Calculated properties

Ac₂TeS₂ (P3̄m1) by r²SCAN+rVV10 => density 6.48 g/cm³, energy above competing phases -35 meV/atom, cohesive energy 5.65 eV/atom
niobium pentoxide (Nb₂O₅) (P2₁/c) by r²SCAN => density 4.80 g/cm³, energy above competing phases 35 meV/atom, cohesive energy 6.72 eV/atom [observed: Nb2O5 (phase not stated): density 4.47 g/cm³ (given as specific gravity), cohesive energy 6.85 eV per atom (atomization enthalpy at 298 K, from measured heats, thermochemical cycle)]
La3CuSiSe7 (P63) by r²SCAN+rVV10 => density 5.81 g/cm³, energy above competing phases -58 meV/atom, cohesive energy 5.08 eV/atom [observed: density 5.836 g/cm³ (hexagonal, calculated from X-ray cell)]
Ni₃Be₂ (P4/mmm) by r²SCAN => density 7.13 g/cm³, energy above competing phases 18 meV/atom, cohesive energy 4.66 eV/atom, states at Fermi level 0.67 per eV per atom
Ta₆W₅Pb₂ (I4/mmm) by r²SCAN => density 16.21 g/cm³, cohesive energy 7.14 eV/atom, states at Fermi level 0.787 per eV per atom
perovskite gadolinium scandate by r²SCAN => density 6.64 g/cm³, energy above competing phases -6 meV/atom, cohesive energy 7.11 eV/atom [observed: density 6.638 g/cm³ (perovskite, from unit-cell volume)]
Ba₄Ge₂Te₃ (F4̄3m) by r²SCAN+rVV10 => density 4.80 g/cm³, energy above competing phases 300 meV/atom, cohesive energy 4.05 eV/atom
BaNiPtInGe (P4/nmm) by r²SCAN => density 9.02 g/cm³, energy above competing phases 87 meV/atom, cohesive energy 4.35 eV/atom, states at Fermi level 0.60 per eV per atom
KSr4Ag2Si2Cl2F (R-3m) by r²SCAN+rVV10 => density 4.04 g/cm³, cohesive energy 3.80 eV/atom, states at Fermi level 0.09 per eV per atom
Zr₄Ti₂SnTcSe₁₆ (C2/m) by r²SCAN+rVV10 => density 5.48 g/cm³, energy above competing phases 70 meV/atom, cohesive energy 4.78 eV/atom
Ti₂PTeS (R3m) by r²SCAN+D3 => density 4.88 g/cm³, energy above competing phases 49 meV/atom, states at Fermi level 0.44 per eV per atom
B₂TeF₆ (P2₁) by r²SCAN+rVV10 => density 2.91 g/cm³, energy above competing phases 40 meV/atom, cohesive energy 4.91 eV/atom
Y2Hf2CuTe2 (I4/mmm) by r²SCAN => density 8.57 g/cm³, cohesive energy 5.01 eV/atom, states at Fermi level 0.662 per eV per atom
magnesium pyrovanadate (Mg₂V₂O₇) (C2/m) by r²SCAN => density 3.29 g/cm³, energy above competing phases 14 meV/atom, cohesive energy 5.74 eV/atom [observed: Mg2V2O7 (triclinic, P-1): density 3.1 g/cm³]
CuMgTeSe3O10 (P1) by r²SCAN+U+rVV10 => density 4.73 g/cm³, energy above competing phases 37 meV/atom
MgAuGa (P-62m) by r²SCAN => density 9.10 g/cm³, energy above competing phases -34 meV/atom, cohesive energy 3.11 eV/atom, states at Fermi level 0.27 per eV per atom